First-principles data

Within HSE06 on r2SCAN+rVV10 geometries, a free-standing (110) slab of tetragonal (P42/nmc) HfO<sub>2</sub> with 6 cation layers (indexed on a 3.6 × 3.6 × 5.2 Å cell, with 2 H2O taken up on each face per 26 Å² cell) (remark: not checked against measurements; it may have no barrier to the lower form; sensitive to the arrangement of H; only metastable; the k-mesh can miss a band edge) is found to have a bulk-referenced electron affinity (average of the two surfaces) of 0.41 eV.

Within r2SCAN+rVV10, a Pbcn ZrO<sub>2</sub> (111) slab in vacuum (4 cation layers) (indexed on a 5.0 × 5.6 × 5.2 Å cell, bare) (remark: not checked against measurements; the Pbcn crystal isn't quite a minimum; it may have no barrier to the lower form; only metastable; the k-mesh can miss a band edge) is found to have a bulk-referenced electron affinity (average of the two surfaces) of 2.44 eV.

Within r2SCAN+rVV10, a free-standing (110) slab of tetragonal (P42/nmc) Hf<sub>0.5</sub>Zr<sub>0.5</sub>O<sub>2</sub> with 4 cation layers (indexed on a 3.6 × 3.6 × 5.2 Å cell, Hf and Zr in alternate planes, with 2 H2O taken up on each face per 26 Å² cell) (remark: not checked against measurements; sensitive to the arrangement of H; the k-mesh can miss a band edge) is found to have a bulk-referenced electron affinity (average of the two surfaces) of 1.10 eV.